Zn2SeTe (Pmn21) | PBEsol+D3 | S-wave velocity of the polycrystalline material 1.902 km/s | θD from elastic constants 217.4 K
InN (F-43m) | PBE+D3(BJ) | S-wave velocity of the polycrystalline material 2.746 km/s | θD from elastic constants 363.7 K [experiment: InN (P63mc): Debye temperature 660 K (calorimetric, fit over narrow temperature range, heat capacity Debye fit)]
open-framework Si (Si24) (Cmcm) | LDA | S-wave velocity of the polycrystalline material 4.640 km/s | θD from elastic constants 554.7 K [experiment: Si (Fd-3m): transverse speed of sound 5.34 km/s, Debye temperature 649 K (0 K, from elastic constants)]
SiGe (Imm2) | PBE | S-wave velocity of the polycrystalline material 3.817 km/s | θD from elastic constants 448.0 K
InBPSb (R3m) | PBE+D3(BJ) | S-wave velocity of the polycrystalline material 2.960 km/s | θD from elastic constants 349.1 K
PbZn3SeSTe2 (Cm) | PBE | S-wave velocity of the polycrystalline material 1.545 km/s | θD from elastic constants 169.4 K
AlGa2Sb3 (I-4m2) | PBEsol | S-wave velocity of the polycrystalline material 2.444 km/s | θD from elastic constants 263.9 K
AlGaN2 (Pmn21) | PBE | S-wave velocity of the polycrystalline material 4.917 km/s | θD from elastic constants 726.2 K
TaRuRhCo (Pmmm) | PBEsol | S-wave velocity of the polycrystalline material 3.296 km/s | θD from elastic constants 460.0 K
gamma-Y2Si2O7 (P21/c) | PBE | S-wave velocity of the polycrystalline material 3.978 km/s | θD from elastic constants 559.5 K
W2VTiN2 (C2221) | PET-OMat-S (machine-learned potential) | S-wave velocity of the polycrystalline material 2.585 km/s | θD from elastic constants 378.5 K
AlIn2N3 (Immm), same cell size and shape as Sc2AlN3 | PBEsol | S-wave velocity of the polycrystalline material 4.436 km/s | θD from elastic constants 675.7 K
WZr (Cmmm) | RPBE | S-wave velocity of the polycrystalline material 2.001 km/s | θD from elastic constants 251.9 K
CdMg3Te4 (Cm) | PBEsol | S-wave velocity of the polycrystalline material 1.645 km/s | θD from elastic constants 170.8 K
NbVC2 (Fd-3m) | PET-OMat-S (machine-learned potential) | S-wave velocity of the polycrystalline material 5.025 km/s | θD from elastic constants 764.0 K
WTa (Cmmm) | PBE | S-wave velocity of the polycrystalline material 2.066 km/s | θD from elastic constants 269.1 K